Simulation summary

compound; symmetry; case; method; remark; E_vac − EF [eV]
rock-salt ThC; Fm-3m; (001) surface, 5.3 Å film; r²SCAN; -; 2.6
BaPdIn; C2/m; (110) surface, 8.8 Å film; HSE06; -; 3.4
tetragonal Ta₄FePt(101) slab; P4/mcc; 7.9 Å slab; r²SCAN; -; 4.4
MnP-type vanadium monosulfide(110) slab; -; 4.1 Å slab; r²SCAN; -; 4.3
BaMgGa₃; -; (100) film, around 14 Å in thickness; PBEsol; -; 3.5
orthorhombic K₂PdS₂(100) slab; Immm; 9.0 Å slab; SCAN+rVV10; -; 2.7
tetragonal Ca₂CuFeO₃Se(100) slab; P4/nmm; 3.8 Å slab; PBEsol; -; 4.1
NbRh4Al5; P4/mmm; (110) surface, 8.3 Å film; HSE06; -; 4.6
Cr₃Co; -; (001) film, film thickness ~8 Å, {110}-oriented with respect to the parent cubic axes; r²SCAN; doubtful; 4.8
orthorhombic Y₂GeSb(001) slab; Cmcm; 6.1 Å slab; r²SCAN; -; 3.4
Mn2Ga2Sn; -; (0001) film, about 15 Å thick (on the ordered crystal's own axes); PBEsol; -; 4.6
orthorhombic MgAu₆Zn₅(001) slab; Immm; 13.1 Å slab; BEEF-vdW; -; 4.9
tetragonal CaLaYAg(110) slab; P4mm; 10.2 Å slab; GAM; -; 2.9
HfZr₂Ag; -; (110) film, about 9 Å thick, with scandium in place of the outermost zirconium; HSE06; -; 3.2
Rh4CoNi5; C2/m; (100) surface, 12.8 Å film; HSE06; doubtful: the run may have ended in a false, metastable or unconverged electronic or spin state; 4.3
hexagonal SnZnTe₂; P6₃mc; sheet, 3-layer-thick film; r²SCAN; doubtful; 5.9
tetragonal BaNi₂SnSb(100) slab; P4/nmm; 6.8 Å slab; HSE06; -; 3.4
SrLa4Ag5; P4/mmm; (110) surface, 8.0 Å film; HSE06; doubtful: the cells may differ in a second way, such as a distortion that only some of them made, so their differences needn't come from the stated change; 2.9
NdCuAl3; I4mm; (100) surface, 4.2 Å film; PBEsol; -; 4.0
monoclinic Mn₃Ga₂Al₂(100) slab; C2/m; 8.1 Å slab; r²SCAN; -; 4.6
rhombohedral PdNi₃(10-10) slab; R-3m; 5.9 Å slab; HSE06; doubtful; 4.3
Zr4CuGa; P4/mcc; (101) surface, 8.1 Å film; r²SCAN+rVV10; -; 3.6
rhombohedral Ti₃CoS₆(11-20) slab; R-3; 11.5 Å slab; rev-vdW-DF2; -; 5.5
Mg3Au2Zn2; Cmmm; (100) surface, 10.1 Å film; optPBE-vdW; -; 4.1